In₂GaAl₃P₆ (P3m1, No. 156) by PBEsol => hole eff. mass (directional harmonic avg.) 0.314 m0, G_VRH 40.07 GPa, Hill-averaged Young's modulus 102.7 GPa, elastic constant C11 135.5 GPa, elastic constant C12 54.48 GPa
RbNaPtC₂ (P3m1, No. 156) by PBEsol (remark: doubtful) => static relative permittivity 17.6
CdIn2GeSbAs3 (Cm), +0.75% uniaxial strain along [010] by r²SCAN => lattice parameter a 8.711 Å, b 8.782 Å, c-axis length 7.348 Å, density 5.542 g/cc, average nearest-neighbor distance 2.551 Å, shortest Sb nearest-neighbour distance 2.629 Å
AuAlS₂ (C2/c, No. 15) by PBEsol (remark: doubtful) => mean electronic dielectric constant ε_∞ 9.161, n_avg (long-wavelength limit, mean over directions) 3.027
anti-ThCr2Si2-type La₂BiO₂, biaxial ε_∥ = -1.6%, (001) plane by SevenNet-l3i5 (machine-learned potential) (remark: without LO-TO splitting) => highest Γ-point phonon frequency 422 cm⁻¹
VFeF6 (R-3) by AM05 => near-Fermi-level density of states (DOS, window half-width ≈ 0.2 eV) 0.734 states/eV per atom, spin polarisation near the Fermi level -100 %, largest on-site spin moment 3.924 Bohr magnetons
Zr4Ga3Si5 (Cm) by PBEsol => B_0 127 GPa
V₄As₂CN (P3̄m1, No. 164) by PBEsol => softest optical mode frequency at q = 0 (negative if unstable) 125.6 cm⁻¹, ab-plane electron-phonon resistivity at room temperature 42.88 micro-ohm cm, ρ_c (phonon-limited, 300 K) 33.62 micro-ohm cm, λ_e-ph 0.640, mean free path of electrons at room temperature 2.810 nm
TlScF₆ (R3̄, No. 148) by HSE06 => computed minimum vertical band gap 6.313 eV
Cs₅F₄Cl (C2/m, No. 12) by LDA (remark: doubtful) => hole eff. mass (directional harmonic avg.) 5.069 m0
Au₄H₄SeS₃ (Cm, No. 8), biaxial ε_∥ = -0.8%, (100) plane by optB88-vdW => computed minimum vertical band gap 1.752 eV
In4N3Sb (Pmm2) by PBEsol (remark: without LO-TO splitting) => highest Γ-point phonon frequency 544 cm⁻¹
Ga7P2Sb5 (R3m) by r²SCAN => mean atomic volume 26.3 Å³ per atom
VCr2 (Fd-3m) by LDA (remark: without LO-TO splitting) => highest Γ-point phonon frequency 493 cm⁻¹
ordered Ga₀.₆₂₅Al₀.₃₇₅P (R3m, No. 160) by PBEsol => hole eff. mass (directional harmonic avg.) 0.297 m0, G_VRH 50.08 GPa, Hill-averaged Young's modulus 125.7 GPa, elastic constant C11 161.5 GPa, elastic constant C12 52.59 GPa
Y₂Sc₂AlN₅ (Immm, No. 71) by PET-OMAD-S (machine-learned potential) => mean atomic volume 12.0 Å³ per atom